Computed values

| Formula | Space group | Method | Result |
|---|---|---|---|
| AgIn5Se8 | P-42m, No. 111 | r2SCAN+rVV10 | effective mass of conduction electrons within the a–b plane 0.13 m₀; electron effective mass me* along the c direction 0.15 m₀ |
| RbTaCl6 | R-3m, No. 166 | r2SCAN+rVV10 | effective mass of conduction electrons within the a–b plane 2.1 m₀; electron effective mass me* along the c direction 2.4 m₀ |
| CeAsO3 | P21/c, No. 14 | r2SCAN+U | electron effective mass along the b axis 27 m₀; electron effective mass me* along the c direction 48 m₀ |
| CsIF2 | P63/mmc | r2SCAN | effective mass of conduction electrons within the a–b plane 1.2 m₀; electron effective mass me* along the c direction 0.69 m₀ |